DFT results

| compound | symmetry | method | result |
|---|---|---|---|
| C16H8O8Th | C2/c | r²SCAN+rVV10 | nearest neighbours (H–C) 1.08 Å; nearest neighbours (C–O) 1.26 Å; nearest neighbours (C–C) 1.38 Å; nearest neighbours (Th–O) 2.37 Å |
| Ce₂ScB₆C₃ | P6/mmm | r2SCAN | nearest neighbours (B–C) 1.49 Å; nearest neighbours (Sc–B) 2.52 Å; nearest neighbours (Ce–C) 2.59 Å |
| IrSn₂ | Cmce | r2SCAN | nearest neighbours (Ir–Sn) 2.74 Å |
| Ac2Ge2O7 | P1 | r2SCAN | nearest neighbours (Ge–O) 1.71 Å; nearest neighbours (Ac–O) 2.46 Å |
| KCu₂VCl₈ | P-1 | r²SCAN+rVV10 | nearest neighbours (Cu–Cl) 2.23 Å; nearest neighbours (V–Cl) 2.24 Å; nearest neighbours (K–Cl) 3.12 Å |
| CsGdMgSe₃ | Cmcm | r²SCAN+rVV10 | nearest neighbours (Mg–Se) 2.52 Å; nearest neighbours (Gd–Se) 2.91 Å; nearest neighbours (Cs–Se) 3.63 Å |
| SbP₄O₁₂ | C2/c | r2SCAN | nearest neighbours (P–O) 1.48 Å; nearest neighbours (Sb–O) 2.15 Å |
| chromium(VI) oxide | Pmc2₁ | r²SCAN+rVV10 | nearest neighbours (Cr–O) 1.57 Å |
| Sc₄SiTe₂S | P2/m | r2SCAN | nearest neighbours (Sc–Si) 2.64 Å; nearest neighbours (Sc–S) 2.66 Å; nearest neighbours (Sc–Te) 2.95 Å |
| Ba5Sr2Ca12 | P-1 | r2SCAN | nearest neighbours (Ca–Ca) 3.62 Å; nearest neighbours (Sr–Ca) 3.86 Å; nearest neighbours (Ba–Ca) 3.98 Å |
| BaCaAg2Zn2 | P-3m1 | r2SCAN | nearest neighbours (Ag–Zn) 2.69 Å; nearest neighbours (Ca–Zn) 3.14 Å; nearest neighbours (Ba–Ag) 3.63 Å |
| C₁₀H₇Cl₂NO | P-1 | r²SCAN+rVV10 | nearest neighbours (C–H) 1.08 Å; nearest neighbours (C–N) 1.30 Å; nearest neighbours (C–O) 1.35 Å; nearest neighbours (C–C) 1.36 Å; nearest neighbours (C–Cl) 1.73 Å |
| C₁₄H₁₂N₂O | P-1 | r²SCAN+rVV10 | nearest neighbours (C–H) 1.08 Å; nearest neighbours (C–N) 1.29 Å; nearest neighbours (C–O) 1.36 Å; nearest neighbours (C–C) 1.37 Å |
| Mn₂Fe₂Ru | C2/m | r2SCAN | nearest neighbours (Fe–Fe) 2.41 Å; nearest neighbours (Fe–Ru) 2.56 Å; nearest neighbours (Mn–Mn) 2.56 Å; nearest neighbours (Mn–Fe) 2.57 Å |
| La₂PdAuZn₄ | Amm2 | r2SCAN | nearest neighbours (Zn–Zn) 2.58 Å; nearest neighbours (Pd–Zn) 2.73 Å; nearest neighbours (Au–Zn) 2.76 Å; nearest neighbours (La–Pd) 2.87 Å; nearest neighbours (La–Au) 2.95 Å |
| RhTiTe₄ | C2/m | r²SCAN+rVV10 | nearest neighbours (Rh–Te) 2.67 Å; nearest neighbours (Ti–Te) 2.73 Å |